Calculations on CdVF6 in P-1 with r²SCAN+U yield a C$_{11}$ of 34.6 GPa, a C$_{12}$ of -2.2 GPa, a C$_{13}$ of 18.1 GPa, a C$_{22}$ of 37.5 GPa, a C$_{23}$ of 19.3 GPa and a C$_{33}$ of 58.0 GPa.
With r²SCAN, we obtain for Sc$_{4}$Ag$_{3}$Au$_{2}$ in P-3m1, #164 a reflectance at 450 nm of 38 %, a reflectance at 550 nm of 42 %, a reflectance at 633 nm of 58 % and a reflectance at 650 nm of 59 %.
With r²SCAN, we obtain for BaNi$_{2}$N$_{4}$ in Cmmm, #65 a Fermi-level DOS projected onto Ba 5d orbitals (per eV per Ba atom) of 0.20, a Fermi-level DOS projected onto Ni 3d orbitals (per eV per Ni atom) of 0.23 and a Fermi-level DOS projected onto N 2p orbitals (per eV per N atom) of 0.13.
With r²SCAN+rVV10, we obtain for Ba$_{2}$LaNpS$_{6}$ in P2$_{1}$/c, #14 a distance to the convex hull of 77 meV per atom, a cohesive energy per atom of 5.36 eV per atom, a ρ of 4.89 g/cm3 and a ΔH$_{f}$ (incl. SOC) of -2.159 eV per atom.
With HSE, we obtain for SiSe$_{2}$ in I-42d, #122 a calculated electronic band gap of 3.28 eV. In experiments on SiSe2 (phase not stated), the band gap is 2.4 eV.
With r²SCAN, we obtain for Ca$_{3}$Ge$_{2}$Si$_{2}$ in C2/m, #12 a d$_{NN}$(Ge–Si) of 2.39 Å and a d$_{NN}$(Ca–Si) of 2.96 Å.
Calculations on CaIrAl$_{5}$ in P4/mmm, #123 with r²SCAN yield an average volume per atom of 18.2 A^3/atom.
Calculations on Y$_{8}$Sn$_{5}$Sb in I-4, #82 with r²SCAN yield a number of electrons in occupied 4d states per Y atom of 2.0, an E$_{F}$-referenced center of mass of the occupied Y 4d partial DOS of -2.22 eV, a number of electrons in occupied 5s states per Sn atom of 1.4, an E$_{F}$-referenced center of mass of the occupied Sn 5s partial DOS of -7.55 eV, a number of electrons in occupied 5p states per Sn atom of 3.2 and an E$_{F}$-referenced center of mass of the occupied Sn 5p partial DOS of -2.12 eV.
Calculations on Bi2CeCu2O4S2 in I4/mmm with r²SCAN yield a number of electrons in occupied 6p states per Bi atom of 1.4, an E$_{F}$-referenced center of mass of the occupied Bi 6p partial DOS of -5.26 eV, a number of electrons in occupied 3d states per Cu atom of 9.7, an E$_{F}$-referenced center of mass of the occupied Cu 3d partial DOS of -2.08 eV, a number of electrons in occupied 2p states per O atom of 4.8 and an E$_{F}$-referenced center of mass of the occupied O 2p partial DOS of -4.22 eV.
Calculations on CuAu$_{4}$Al in Cmmm, #65 with HSE yield a calculated electronic band gap of 0.00 eV.
With r²SCAN+rVV10, we obtain for AlAsS$_{4}$ in I222, #23 a calculated electronic band gap of 2.02 eV.
With r²SCAN+rVV10, we obtain for Ba4TiP4 in P42/nmc a ΔH$_{f}$ of -1.30 eV per atom.
Calculations on Rb$_{2}$ThPuSe$_{4}$ in P2/m, #10 with r²SCAN+rVV10 yield a density of states at the Fermi level of 0.33 per eV per atom.
Calculations on HfTi5C3 in C2/m with r²SCAN yield a C$_{11}$ of 351 GPa, a C$_{12}$ of 92.0 GPa, a C$_{13}$ of 139 GPa, a C$_{22}$ of 364 GPa, a C$_{23}$ of 94.5 GPa and a C$_{33}$ of 344 GPa.
With r²SCAN, we obtain for Li$_{3}$U$_{3}$VSe$_{8}$ in R-3m, #166 a saturation magnetisation μ_0M_s of 0.32 T and a P(E$_{F}$) of 100 %.
With r²SCAN+rVV10 shifted to the HSE06 gap, we obtain for C13H20N2O5 in C2/c a long-wavelength limit of the optical refractive index n$_{∞}$ of 1.63, an optical dielectric constant of 2.66, a real refractive index (589 nm) of 1.65, a birefringence in the long-wavelength limit of 0.120, a Δn at 589 nm of 0.129 and a V-number of 40.
With r²SCAN, we obtain for La21Mn8C12Bi7 in Fm-3m a ΔH$_{f}$ of -0.65 eV per atom.
Calculations on SrIrZnGa2 in P4/mmm with r²SCAN yield an Im ε$_{inter}$ at ħω = 3 eV of 16 and an Im ε$_{inter}$ at ħω = 5 eV of 8.7.
With r²SCAN+rVV10, we obtain for SrSbSe$_{3}$ in P2$_{1}$2$_{1}$2$_{1}$, #19 a Bader volume averaged over Sr sites of 18.8 Å^3, a Bader volume averaged over Sb sites of 24.3 Å^3 and a Bader volume averaged over Se sites of 31.4 Å^3.
With r²SCAN, we obtain for Cr$_{5}$Al in Cmmm, #65 a net magnetization of 0.50 μ_B/atom.
Calculations on Hf2MoGa5 in I4/mmm with r²SCAN yield a shortest Ga–Ga bond length of 2.86 Å, a d$_{NN}$(Hf–Ga) of 2.86 Å and a d$_{NN}$(Hf–Mo) of 2.86 Å.
With r²SCAN+rVV10, we obtain for Sr2RhAs in P21/m an Im ε$_{inter}$ at ħω = 3 eV of 8.5 and an Im ε$_{inter}$ at ħω = 5 eV of 6.8.
Calculations on Sc8CAs3Te4 in R-3m with r²SCAN yield an EFG V$_{zz}$ (C) of 0.10 ×10²¹ V/m², an asymmetry parameter η of the C EFG tensor of 0.00, an EFG V$_{zz}$ (As) of -1.21 ×10²¹ V/m², an asymmetry parameter η of the As EFG tensor of 0.81, an abs(C$_{Q}$) for As of 9.13 MHz and a maximum arsenic nuclear quadrupole resonance (NQR) frequency of 5.04 MHz.
Calculations on Sc$_{3}$SbPO in P2$_{1}$/m, #11 with r²SCAN yield a number of electrons in occupied 3p states per P atom of 4.1, an E$_{F}$-referenced center of mass of the occupied P 3p partial DOS of -3.39 eV, a number of electrons in occupied 2p states per O atom of 4.9 and an E$_{F}$-referenced center of mass of the occupied O 2p partial DOS of -6.09 eV.